Calculated properties

Task: estimate the r2SCAN result for the (11-20) surface of InAlPSb in R3m (6.4 Å film).
Answer: surface energy 0.68 J/m²

Q: What does SevenNet-0 (machine-learned potential) give for the (110) CoNiAl2 surface in P4/mmm (6.1 Å thick layer)?
A: The surface energy is 1.54 J/m².

Q: What does r2SCAN+D3(BJ) give for ordered In0.75Ga0.25Sb in Amm2?
A: The shear modulus (Hill average) is 24.02 GPa, the Young's modulus (Hill average) is 61.69 GPa, the Poisson's ratio (Hill average) is 0.284, the Vickers hardness (empirical estimate) is 3.626 GPa, the longitudinal speed of sound in a polycrystal is 3.740 km/s and the transverse speed of sound in a polycrystal is 2.053 km/s.

Q: What does LDA give for the (010) ordered PbZr0.5Ti0.5O3 surface in Amm2 (16.1 Å thick layer)?
A: The calculated smallest direct gap is 2.352 eV.

Task: estimate the PBEsol result for ordered GeTe0.25Se0.75 in R3m.
Answer: elastic constant C44 38.44 GPa, highest zone-centre vibration of the computed cell 142.9 cm⁻¹, energy of mixing from GeTe and GeSe in the R3m structure 20.74 meV/atom, Poisson's ratio (Hill average) 0.228, longitudinal speed of sound in a polycrystal 3.859 km/s and transverse speed of sound in a polycrystal 2.290 km/s

Q: What does RPBE give for Ga substituting for Sn (next to 4 S and 2 Se) in Sn2S3Se in Ima2 (1 in 8)?
A: The calculated widest gap near the Fermi level is 0.553 eV and the calculated gap between filled and empty levels is 0.000 eV.

Q: What does r2SCAN+D3(BJ) give for a neutral Te vacancy in Ga2TeSe in P63mc (32-atom cell, from the pure elements)?
A: The formation energy is 2.61 eV.

Task: estimate the BLYP+D3 result for the neutral Ga_Te defect (next to 3 In) in ordered In0.75Ga0.25Te0.5Se0.5 in P3m1 (32-site supercell, all Δμ = 0 relative to the elemental phases) (remark: doubtful: it includes the strain energy of another functional's geometry).
Answer: formation energy 1.42 eV